DFT results

r2SCAN predicts that Sr3Hf2(CN2)7 [C222_1, no. 20] has a theoretical density of 3.54 g/cm3, a decomposition energy (negative if stable) of 4 meV per atom and a cohesion energy of 6.12 eV per atom.
HSE06 gives MgGeAs2 [I-42d] a magnetization M of 0.00 μB per atom.
r2SCAN, for one domain at 0 K predicts that indium oxide hydroxide (InO(OH)) [Pmn2_1, no. 31] has a magnitude of the longitudinal piezoelectric coefficient d33 along c of 5.0 pC/N.
r2SCAN+rVV10, at 0 K, by one route gives Ag2InS2I [Pnma] a Ps of 0.0 μC/cm².
r2SCAN gives WBeB [P-6m2, no. 187] a magnetization M of 0.00 μB per atom.
r2SCAN predicts that Cu3TaPdTe4 [P-43m] has an atomic volume of 24.7 Å³ per atom.
PBEsol predicts that YbGa2 [P6_3/mmc, no. 194] has an electron-phonon resistivity at 300 K of 18.2 μΩ-cm.
r2SCAN predicts that CaYbSn2 [P4/mmm] has an atomic volume of 27.1 Å³ per atom.
r2SCAN gives AgP8I [Pm, no. 6] a DOS effective mass of electrons mde of 0.35 m_e, an effective electron mass mn* in the direction of lowest mass of 0.13 m_e, an effective electron mass mn* in the direction of largest mass of 1.20 m_e, a CB to CB+1 separation ΔE at the CBM k-point of 0.40 eV, a valence-band DOS effective mass of 1.09 m_e and a hole effective mass in the lightest direction of 0.14 m_e.
a learned potential, on a structure that the potential relaxed and DFT didn't gives Li3Mo2N4H [R-3m] a volume of the MLFF-optimized structure without DFT optimization of 9.14 Å³ per atom, a MLFF formation energy E_form of the MLFF-optimised structure without DFT re-optimisation of -0.495 eV per atom and a ΔE_MLIP vs. competing phases (MLIP-relaxed, not DFT-relaxed) of 119 meV per atom.
HSE06 gives SiNCl [Pca2_1, no. 29] a theoretical smallest direct band-gap energy Eg,dir of 7.07 eV.
linear response in PBEsol gives Rh3H8 [Pm-3m, no. 221] a λ of 0.72.